Relaxed structures from a DFT study of gaseous Hf(NMe2)3(O2CH); name: tris(dimethylamido)(formato)hafnium

They can include metastable forms and fragments. An ion may have rearranged or come apart. Learned potentials proposed many of the starting structures.

The neutral form of Hf(NMe2)3(O2CH) (7 C, 19 H, 1 Hf, 3 N and 2 O atoms, singlet), relaxed in ωB97X-D3(BJ):
32
pbc="F F F"
Hf -0.366 0.433 0.098
C -0.908 -2.581 -0.687
N -1.029 -1.487 0.254
C -1.788 -1.854 1.435
H -1.898 -2.937 -1.036
H -0.328 -2.265 -1.567
H -0.39 -3.451 -0.236
H -1.862 -1.005 2.135
H -1.314 -2.693 1.982
H -2.823 -2.16 1.186
C 1.685 0.498 -2.39
N 0.377 0.471 -1.779
C -0.721 0.563 -2.721
H 1.834 -0.358 -3.077
H 2.464 0.446 -1.614
H 1.848 1.424 -2.976
H -1.696 0.547 -2.188
H -0.745 -0.29 -3.428
H -0.698 1.5 -3.31
C 1.968 1.716 1.441
N 1.147 0.516 1.443
C 1.6 -0.473 2.399
H 1.606 2.438 0.689
H 3.025 1.485 1.202
H 1.951 2.23 2.422
H 2.641 -0.79 2.193
H 0.962 -1.368 2.355
H 1.575 -0.082 3.435
O -2.379 1.203 0.79
C -2.049 2.411 0.592
O -0.915 2.697 0.131
H -2.774 3.216 0.827

The cation of Hf(NMe2)3(O2CH) (7 C, 19 H, 1 Hf, 3 N and 2 O atoms, charge +1, doublet), relaxed in ωB97X-D3(BJ):
32
pbc="F F F"
Hf -0.329 0.657 0.187
C -1.992 -2.253 0.28
N -0.768 -1.548 0.001
C 0.323 -2.378 -0.449
H -1.815 -2.988 1.089
H -2.786 -1.559 0.578
H -2.304 -2.83 -0.61
H 1.226 -1.78 -0.629
H 0.039 -2.897 -1.381
H 0.542 -3.152 0.308
C -0.945 1.177 -2.537
N 0.223 0.896 -1.705
C 1.479 0.895 -2.433
H -0.892 2.182 -2.99
H -1.875 1.143 -1.932
H -1.062 0.431 -3.342
H 2.32 0.691 -1.753
H 1.662 1.872 -2.912
H 1.482 0.122 -3.223
C 2.598 0.341 1.416
N 1.151 0.437 1.492
C 0.624 0.406 2.854
H 2.934 0.383 0.369
H 2.958 -0.607 1.855
H 3.081 1.172 1.958
H 0.893 -0.53 3.374
H -0.484 0.46 2.847
H 0.985 1.259 3.452
O -1.246 2.588 0.733
C -2.353 2.028 0.973
O -2.446 0.766 0.819
H -3.225 2.616 1.311

The anion of Hf(NMe2)3(O2CH) (7 C, 19 H, 1 Hf, 3 N and 2 O atoms, charge -1, doublet), relaxed in ωB97X-D3(BJ):
32
pbc="F F F"
Hf 0.252 0.736 0.08
C -2.522 -0.407 1.297
N -1.779 0.225 0.24
C -2.642 0.771 -0.782
H -3.12 -1.274 0.933
H -1.837 -0.775 2.076
H -3.243 0.288 1.784
H -2.049 1.278 -1.562
H -3.355 1.526 -0.381
H -3.249 -0.017 -1.284
C 0.568 -2.039 1.344
N 0.871 -0.645 1.549
C 1.667 -0.435 2.73
H -0.044 -2.179 0.436
H -0.007 -2.483 2.19
H 1.484 -2.66 1.223
H 1.934 0.629 2.817
H 2.615 -1.02 2.706
H 1.134 -0.742 3.66
C 0.24 -1.183 -2.451
N 0.798 -0.048 -1.769
C 1.856 0.594 -2.514
H 0.981 -2.001 -2.604
H -0.604 -1.601 -1.877
H -0.15 -0.916 -3.46
H 1.51 0.95 -3.51
H 2.235 1.475 -1.969
H 2.721 -0.084 -2.693
O 1.675 2.064 0.907
C 1.09 3.143 0.313
O -0.039 2.765 -0.358
H 1.008 4.064 0.93

The neutral form of Hf(NMe2)2(O2CH) (5 C, 13 H, 1 Hf, 2 N and 2 O atoms, doublet), relaxed in ωB97X-D3(BJ):
23
pbc="F F F"
Hf -0.393 -0.655 0.511
C -0.285 0.781 -2.322
N -0.844 -0.204 -1.419
C -1.819 -1.061 -2.08
H 0.19 0.301 -3.199
H -1.062 1.472 -2.705
H 0.484 1.381 -1.814
H -2.221 -1.814 -1.381
H -1.373 -1.609 -2.932
H -2.677 -0.478 -2.466
C 0.356 2.166 0.876
N 0.787 0.822 1.23
C 1.968 0.811 2.066
H 0.135 2.773 1.774
H 1.121 2.705 0.282
H -0.57 2.134 0.272
H 1.802 1.368 3.009
H 2.832 1.278 1.554
H 2.24 -0.221 2.329
O 0.421 -2.06 2.187
C -0.162 -3.018 1.625
O -0.818 -2.833 0.548
H -0.112 -4.038 2.055

The cation of Hf(NMe2)2(O2CH) (5 C, 13 H, 1 Hf, 2 N and 2 O atoms, charge +1, singlet), relaxed in ωB97X-D3(BJ):
23
pbc="F F F"
Hf 0.079 -0.562 0.213
C -1.041 0.927 -2.349
N -0.781 -0.251 -1.53
C -1.294 -1.498 -2.108
H -0.564 0.827 -3.339
H -2.125 1.066 -2.498
H -0.643 1.83 -1.866
H -1.055 -2.362 -1.456
H -0.837 -1.702 -3.09
H -2.39 -1.466 -2.221
C 1.005 2.404 0.798
N 0.925 0.979 1.097
C 1.598 0.597 2.342
H 0.543 2.997 1.605
H 2.055 2.723 0.689
H 0.478 2.633 -0.14
H 1.146 1.099 3.213
H 2.673 0.84 2.307
H 1.52 -0.495 2.513
O 0.704 -2.555 0.744
C -0.333 -2.687 1.479
O -1.155 -1.72 1.558
H -0.509 -3.624 2.036

The anion of Hf(NMe2)2(O2CH) (5 C, 13 H, 1 Hf, 2 N and 2 O atoms, charge -1, singlet), relaxed in ωB97X-D3(BJ):
23
pbc="F F F"
Hf -0.118 -0.789 0.451
C -0.111 0.567 -2.356
N -0.785 -0.341 -1.462
C -1.947 -0.944 -2.065
H 0.212 0.069 -3.297
H -0.758 1.426 -2.65
H 0.796 0.975 -1.88
H -2.437 -1.632 -1.355
H -1.689 -1.531 -2.976
H -2.707 -0.189 -2.368
C 0.472 2.247 0.779
N 0.858 0.907 1.143
C 1.959 0.885 2.073
H 0.182 2.858 1.663
H 1.294 2.796 0.263
H -0.398 2.228 0.102
H 1.717 1.414 3.022
H 2.873 1.366 1.657
H 2.225 -0.153 2.331
O -0.884 -2.955 0.578
C -0.413 -3.062 1.744
O 0.197 -2.117 2.315
H -0.54 -4.025 2.287
